YAlC [Cmcm] was studied in PBEsol, where its electrical resistivity due to phonon scattering at 300 K along the least resistive direction equals 14.64 μΩ cm, its maximum-to-minimum directional resistivity ratio equals 1.89, its resistivity due to phonon scattering at 77 K, calculated with Ziman's formula equals 1.73 μΩ cm, its temperature coefficient of the phonon-limited resistivity at 300 K equals 0.46 % per K, its Drude relaxation time at 300 K equals 29.6 fs and its Drude plasma frequency ωp from PBEsol equals 2.83 eV.
K5H2 [R-3m] was studied in r2SCAN, where its electrical resistivity due to phonon scattering at 300 K along the least resistive direction equals 5.39 μΩ cm, its maximum-to-minimum directional resistivity ratio equals 781.45, its ρph(77 K) from Ziman's formula with r2SCAN equals 1.28 μΩ cm, its temperature coefficient of the phonon-limited resistivity at 300 K in r2SCAN equals 0.41 % per K, its Drude momentum relaxation time at T = 300 K calculated with r²SCAN equals 74.1 fs and its unscreened plasma frequency ωp from the r²SCAN functional equals 2.86 eV.
Within PBEsol, Sc2RuPt [Fm-3m] is found to have an electrical resistivity due to phonon scattering at 300 K along the least resistive direction of 3.65 μΩ cm, a maximum-to-minimum directional resistivity ratio of 1.00, a resistivity due to phonon scattering at 77 K, calculated with Ziman's formula of 0.53 μΩ cm, a temperature coefficient of the phonon-limited resistivity at 300 K of 0.37 % per K, a Drude relaxation time at 300 K of 75.9 fs and a Drude plasma frequency ωp from PBEsol of 4.21 eV.
MgZr3N [Pm-3m] was studied in PBEsol, where its electrical resistivity due to phonon scattering at 300 K along the least resistive direction equals 27.76 μΩ cm, its maximum-to-minimum directional resistivity ratio equals 1.00, its resistivity due to phonon scattering at 77 K, calculated with Ziman's formula equals 4.09 μΩ cm, its temperature coefficient of the phonon-limited resistivity at 300 K equals 0.38 % per K, its Drude relaxation time at 300 K equals 13.2 fs and its Drude plasma frequency ωp from PBEsol equals 3.65 eV.
LiMgSi [F-43m] was studied in PBEsol, where its electrical resistivity due to phonon scattering at 300 K along the least resistive direction equals 17.16 μΩ cm, its maximum-to-minimum directional resistivity ratio equals 1.00, its resistivity due to phonon scattering at 77 K, calculated with Ziman's formula equals 2.30 μΩ cm, its temperature coefficient of the phonon-limited resistivity at 300 K equals 0.38 % per K, its Drude relaxation time at 300 K equals 10.1 fs and its Drude plasma frequency ωp from PBEsol equals 5.30 eV.
Y2Zn3Si [P3m1] was studied in PBEsol, where its electrical resistivity due to phonon scattering at 300 K along the least resistive direction equals 31.71 μΩ cm, its maximum-to-minimum directional resistivity ratio equals 10.17, its resistivity due to phonon scattering at 77 K, calculated with Ziman's formula equals 7.40 μΩ cm, its temperature coefficient of the phonon-limited resistivity at 300 K equals 0.36 % per K, its Drude relaxation time at 300 K equals 12.5 fs and its Drude plasma frequency ωp from PBEsol equals 2.94 eV.
Sn4As3 [R-3m] was studied in PBEsol, where its electrical resistivity due to phonon scattering at 300 K along the least resistive direction equals 13.97 μΩ cm, its maximum-to-minimum directional resistivity ratio equals 2.27, its resistivity due to phonon scattering at 77 K, calculated with Ziman's formula equals 3.22 μΩ cm, its temperature coefficient of the phonon-limited resistivity at 300 K equals 0.35 % per K, its Drude relaxation time at 300 K equals 9.5 fs and its Drude plasma frequency ωp from PBEsol equals 5.48 eV.
Ca2Pd2Zn [Immm] was studied in PBEsol, where its electrical resistivity due to phonon scattering at 300 K along the least resistive direction equals 5.89 μΩ cm, its maximum-to-minimum directional resistivity ratio equals 1.81, its resistivity due to phonon scattering at 77 K, calculated with Ziman's formula equals 1.52 μΩ cm, its temperature coefficient of the phonon-limited resistivity at 300 K equals 0.35 % per K, its Drude relaxation time at 300 K equals 22.5 fs and its Drude plasma frequency ωp from PBEsol equals 5.11 eV.
Within PBEsol, Mn3B4 [Immm] is found to have an electrical resistivity due to phonon scattering at 300 K along the least resistive direction of 28.51 μΩ cm, an average transport spin polarization P (phonon scattering only) of -36 %, an absolute value of the average spin polarisation of the phonon-limited current of 36 % and a phonon-limited current spin polarization P, maximized over direction of 54 %.
YNiCu4 [P-6m2] was studied in PBEsol, where its electrical resistivity due to phonon scattering at 300 K along the least resistive direction equals 8.43 μΩ cm, its maximum-to-minimum directional resistivity ratio equals 1.92, its resistivity due to phonon scattering at 77 K, calculated with Ziman's formula equals 1.99 μΩ cm, its temperature coefficient of the phonon-limited resistivity at 300 K equals 0.36 % per K, its Drude relaxation time at 300 K equals 18.6 fs and its Drude plasma frequency ωp from PBEsol equals 4.61 eV.
ε-HfH2 [I4/mmm] was studied in PBEsol, where its electrical resistivity due to phonon scattering at 300 K along the least resistive direction equals 11.76 μΩ cm, its maximum-to-minimum directional resistivity ratio equals 1.02 and its 300 K nanowire resistivity for a square cross section 8 nm on a side equals 32.0 μΩ cm.
Within PBEsol, Mg2Ti2C [R-3m] is found to have an electrical resistivity due to phonon scattering at 300 K along the least resistive direction of 25.12 μΩ cm, a maximum-to-minimum directional resistivity ratio of 1.49, a resistivity due to phonon scattering at 77 K, calculated with Ziman's formula of 3.00 μΩ cm, a temperature coefficient of the phonon-limited resistivity at 300 K of 0.41 % per K, a Drude relaxation time at 300 K of 19.4 fs and a Drude plasma frequency ωp from PBEsol of 2.99 eV.
Within PBEsol, YH [P-3m1] is found to have an electrical resistivity due to phonon scattering at 300 K along the least resistive direction of 19.77 μΩ cm, a maximum-to-minimum directional resistivity ratio of 3.85, a resistivity due to phonon scattering at 77 K, calculated with Ziman's formula of 4.72 μΩ cm, a temperature coefficient of the phonon-limited resistivity at 300 K of 0.38 % per K, a Drude relaxation time at 300 K of 19.5 fs and a Drude plasma frequency ωp from PBEsol of 3.09 eV.
Within PBEsol, Zr6N [R-3] is found to have an electrical resistivity due to phonon scattering at 300 K along the least resistive direction of 60.65 μΩ cm, a maximum-to-minimum directional resistivity ratio of 1.33, a resistivity due to phonon scattering at 77 K, calculated with Ziman's formula of 10.87 μΩ cm, a temperature coefficient of the phonon-limited resistivity at 300 K of 0.37 % per K, a Drude relaxation time at 300 K of 11.3 fs and a Drude plasma frequency ωp from PBEsol of 2.44 eV.
Within PBEsol, NaPtH2 [P4/mmm] is found to have an electrical resistivity due to phonon scattering at 300 K along the least resistive direction of 2.59 μΩ cm, a maximum-to-minimum directional resistivity ratio of 6.53, a resistivity due to phonon scattering at 77 K, calculated with Ziman's formula of 0.53 μΩ cm, a temperature coefficient of the phonon-limited resistivity at 300 K of 0.51 % per K, a Drude relaxation time at 300 K of 29.3 fs and a Drude plasma frequency ωp from PBEsol of 6.80 eV.
LaZn2Ga2 [I4/mmm] was studied in PBEsol, where its electrical resistivity due to phonon scattering at 300 K along the least resistive direction equals 13.77 μΩ cm, its maximum-to-minimum directional resistivity ratio equals 1.75, its resistivity due to phonon scattering at 77 K, calculated with Ziman's formula equals 3.08 μΩ cm, its temperature coefficient of the phonon-limited resistivity at 300 K equals 0.35 % per K, its Drude relaxation time at 300 K equals 10.6 fs and its Drude plasma frequency ωp from PBEsol equals 5.35 eV.